Computed values

Formula; Symmetry; Case; Functional; Remark; Result
distorted cubic TaN(100) without adsorbates; -; "Se atom (in HSe; bonded to H, and to 2 Ta of the surface) of reacted H2Se (split into HSe (on Ta) and H (on N)), adsorption density 0.65 nm⁻²"; r2SCAN+rVV10; "the thin slab distorts; the surface is metastable, as it has a lower form; other products may be lower"; "selenium–hydrogen bond length 1.47 Å; min. Se-Ta bond length (to surface) 2.73 Å; largest Se(adsorbate)–Ta(surface) bond distance 2.96 Å; height above the topmost non-hydrogen atom of the adsorbate-free surface 1.8 Å"
surface reaction CH2OH* → CHOH* + H* over η2-CuAl(001) (Al/Cu termination, b < c < a setting); -; -; r2SCAN+rVV10//rev-vdW-DF2; the same calculation in rev-vdW-DF2 missed its lab check; energy barrier for the surface reaction from the adsorbed initial state 1.91 eV
C diffusion along the (10-11)[1-210] symmetric tilt grain boundary in hcp Ru; -; -; DFT-r2SCAN; this method missed its lab check; "diffusion barrier of interstitial C along [1-210] 1.01 eV; diffusion barrier of interstitial C along [10-1-2] 1.87 eV"
indium gallium zinc oxide (ZnInGaO4); R3m; yttrium-on-gallium substitution (Y(Ga)), ordered model, charge q = 0, n_def = 1×10²⁰ cm⁻³; r2SCAN + T-matrix and Boltzmann transport; "this method missed its lab check; the real, disordered material conducts heat much less well"; lattice thermal conductivity along the c axis at 300 K 16.3 W/(m·K)
shorted Hf0.5Zr0.5O2-based FeCAP (Pca21 phase, (111) orientation) with Rh(111) electrodes; -; 6 cation planes thick, ordered alloy, fcc Rh strained to fit the film, abrupt single-domain model, polarization counted from cubic fluorite, with 1/2 O removed for each outermost cation at its top interface, polarized away from the top interface; LDA on r2SCAN+rVV10 geometries; the same calculation in HSE06 missed its lab check; "electron Schottky barrier height with polarization pointing away from the interface 1.48 eV; electron SBH at the interface on the head side of the polarization vector 1.80 eV; hole Schottky barrier height with polarization pointing away from the interface 2.47 eV; φBp at the interface where P points from the film into the electrode 2.15 eV"
Mo3Si; Pm-3n; Sb migration by the vacancy mechanism, on Mo's site, paired with a vacancy of Mo; PBEsol on r2SCAN geometries; "not checked against measurements; an upper bound; activation energies built on it missed their lab check"; "migration energy for three-dimensional diffusion 3.05 eV; peak energy of the highest impurity–vacancy exchange step, measured from the most strongly bound impurity–vacancy pair 2.81 eV"
ordered Hf0.5Zr0.5O2; Pc; tantalum-on-hafnium substitution (Ta(Hf)), polar orthorhombic phase, Hf and Zr in alternate (001) planes, charge 0, spin 1/2, about C1 symmetry, nucleus: Zr with 7 O at 2.04 to 2.26 Å, 3.92 Å from the atom with the most spin; DD-PBE0 on HSE06 geometries; -; N↑ − N↓ in the atom's Voronoi cell 0.010 electrons
H interstitial close to the Ge(001)/HfO2 interface; -; 0.4 Å into the Ge from interface 2, the lower (001) face of Ge against HfO2, bonded to 1 O at charge +1, bonded to 1 O at charge -1; HISS; "one site in one model; one charge is only metastable; its rebonding leaves an atom further out short of a bond; its depth differs with its charge; the same calculation in HSE06 missed its lab check"; Et − Ev (+1/0), Ge 3.13 eV
ordered ZnSe0.25S0.75; P-43m; interstitial palladium atom (Pd(i)), chemically ordered alloy; DD-RSH-CAM; "a lower state may be missing; less sure for a partly filled d or f shell; this method missed its lab check"; "charge-state transition level (+/2+) referenced to the VBM 0.46 eV; charge-state transition level (+/2+) under the CBM 3.25 eV; charge-state transition level (0/+) referenced to the VBM 1.51 eV; charge-state transition level (0/+) under the CBM 2.20 eV"
a-In-Ga-O (cation ratio In:Ga = 2:1); -; "O atom (bonded to 1 In and 2 Ga; 3.26 Å from the defect) at an O vacancy (charge 0; the missing O was bonded to 2 In and 1 Ga; nearest metals Ga at 1.6 Å, In at 2.0 Å, In at 2.6 Å, In at 3.1 Å and In at 3.4 Å)"; HSE06 on r2SCAN geometries; "such values missed their lab check; a learned potential made the glass"; ¹⁷O QCC (C_Q) 4.63 MHz
the aqueous cleavage of the Ge-O bond of Ge(GeH3)3-OH (a cluster model of germanium) by HF2⁻; -; 3 further explicit waters, etchant at 1 mol/L, associative path; ωB97M-V/SMD//B3LYP-D4; this method missed its lab check; "relative electronic energy of the first intermediate (adduct, separated reactants = 0) -21.4 kJ/mol; E_elec rel. to isolated reactants (2nd intermediate, adduct) -42.7 kJ/mol"
a-In-Ga-O (cation ratio In:Ga = 1:2); -; "Ga atom (neighbours O at 1.81, 1.84, 1.85 and 1.89 Å; nearest metal Ga at 2.91 Å), undefected host, quenched structure no. 4"; DFT-r2SCAN; "not checked against measurements; a learned potential made the glass"; Ga 1s XPS binding energy shift (initial-state approximation) referenced to the mean of all Ga sites in the defect-free film -0.26 eV